Calculated properties

compound  space group  functional  incompressibility [GPa]
Ca₃AgHClF₃  #44  DFT (r2SCAN)  29
InAl$_3$Bi$_4$  #121  DFT (r2SCAN)  42
TbAl$_2$C$_2$  #164  DFT (r2SCAN)  160
FeAl2(PO4)3  P-1  r2SCAN+U  129
CaZrSiF$_2$  #156  DFT (r2SCAN)  79
TlLuO$_2$  #166  DFT (r2SCAN)  101
Y$_4$ZnS$_3$  #139  DFT (r2SCAN)  84
K$_2$Ge$_2$O$_3$  #166  r2SCAN+rVV10  42
Mg$_2$GeSe$_3$  #44  r2SCAN+rVV10  62
CuZn2GaS4  I-42m  DFT (r2SCAN)  82
KOsO$_3$  #148  r2SCAN+rVV10  89
Pt$_2$HgIn$_3$  #224  r2SCAN+rVV10  112